First-principles data

compound & functional & enthalpy of formation [eV atom⁻¹] \\
\hline
double perovskite Ca3TeO6 & r2SCAN & -2.6 \\